Computed values

C14H8Cl2N2O in P-1 | r2SCAN+rVV10 | electron band mass: 4.40 mₑ
Sr4BiPt4O11 in P-1 | DFT (r2SCAN) | electron band mass: 1.50 mₑ
NaAmP2S6 in P-1 | DFT (r2SCAN) | electron band mass: 11.00 mₑ
CdAl2Te3Se in P1 | r2SCAN+rVV10 | electron band mass: 0.24 mₑ
LiCd4F10 in C2/m | DFT (r2SCAN) | electron band mass: 43.00 mₑ
KTaMoO6 in P3 | DFT (r2SCAN) | electron band mass: 12.00 mₑ
Cs2NaAs7 in P21/c | r2SCAN+rVV10 | electron band mass: 1.00 mₑ
MgCoAs2O7 in P21/c | r2SCAN+U | electron band mass: 0.46 mₑ
trirutile-type Li2MoF6 in P42/mnm | r2SCAN+U | electron band mass: 16.00 mₑ
LaY2In3Te6 in C2/m | r2SCAN+rVV10 | electron band mass: 0.62 mₑ
C5H12Br3Cu2N in P-1 | r2SCAN+rVV10 | electron band mass: 0.72 mₑ
NaAlCrF6 in Imma | r2SCAN+U | electron band mass: 3.40 mₑ
Tl(H2)(SeH) in P21/c | r2SCAN+rVV10 | electron band mass: 0.64 mₑ
CeNdBr5 in P21/m | r2SCAN+rVV10 | electron band mass: 13.00 mₑ
Ag3NbSe4 in P-43m | r2SCAN+rVV10 | electron band mass: 1.30 mₑ
ZrS2Br2 in P-1 | r2SCAN+rVV10 | electron band mass: 3.90 mₑ
LiMgAlH6 in P321 | DFT (r2SCAN) | electron band mass: 0.42 mₑ
Rb3ScF6 in Fm-3m | DFT (r2SCAN) | electron band mass: 0.54 mₑ
C8H8N4O2 in P-1 | r2SCAN+rVV10 | electron band mass: 4.30 mₑ
AgBrCl2 in R-3m | r2SCAN+rVV10 | electron band mass: 0.44 mₑ
Sb2S3 in P21/m | r2SCAN+rVV10 | electron band mass: 0.34 mₑ
LaCe(AsO4)2 in I-4m2 | r2SCAN+U | electron band mass: 22.00 mₑ
Na2Cd3Cl8 in C2/m | r2SCAN+rVV10 | electron band mass: 0.43 mₑ
SrHfO3 in R-3c | DFT (r2SCAN) | electron band mass: 0.75 mₑ